Calculated properties

formula  space group  system  method  result
Al₅Cu₂Ni₂Pt  #156  (112̄0) surface, 6.0 Å film  LDA  density of states N(E) averaged over approximately EF ± 0.2 eV 0.461 states/eV per atom
Cu₂As  #129  (001) surface, 17.8 Å film  LDA  density of states N(E) averaged over approximately EF ± 0.2 eV 0.414 states/eV per atom
PdIrGe  #129  -  PBE  density of states N(E) averaged over approximately EF ± 0.2 eV 0.688 states/eV per atom; C11 211.3 GPa; C12 120.2 GPa; C13 142.7 GPa; C33 249.7 GPa; C44 -5.49 GPa
MoHfN₂  #187  -  PBEsol  density of states N(E) averaged over approximately EF ± 0.2 eV 0.444 states/eV per atom; average Fermi velocity 4.815 10⁵ m/s
B2 AlCo  -  -  PBE  density of states N(E) averaged over approximately EF ± 0.2 eV 0.444 states/eV per atom; average Fermi velocity 3.119 10⁵ m/s
NiGe  -  slab model of the (001) surface, about 12 Å thick, with Si for the outermost Ge  r2SCAN  density of states N(E) averaged over approximately EF ± 0.2 eV 0.412 states/eV per atom
rock-salt YSb  #225  -  rev-vdW-DF2  density of states N(E) averaged over approximately EF ± 0.2 eV 0.145 states/eV per atom
Hf2ZrSe3Te3  Cm  sheet, 2 layers  LDA  density of states N(E) averaged over approximately EF ± 0.2 eV 0.204 states/eV per atom
CoSi₂  -  slab model of the (110) surface, about 9 Å thick, with Mo for the outermost Si  optB88-vdW  density of states N(E) averaged over approximately EF ± 0.2 eV 0.933 states/eV per atom; spin polarisation in the vicinity of the Fermi level -7.92 %; largest atomic spin magnetic moment 0.159 μ_B
Ti₂ZrN₂O  #107  (110) surface, 4.4 Å film  r2SCAN  density of states N(E) averaged over approximately EF ± 0.2 eV 0.531 states/eV per atom
rock-salt YSe  -  (001) surface, 14.2 Å film  optB86b-vdW  density of states N(E) averaged over approximately EF ± 0.2 eV 0.447 states/eV per atom
TiMoSi2  P21/m  (100) surface, 9.7 Å film  optB88-vdW  density of states N(E) averaged over approximately EF ± 0.2 eV 0.781 states/eV per atom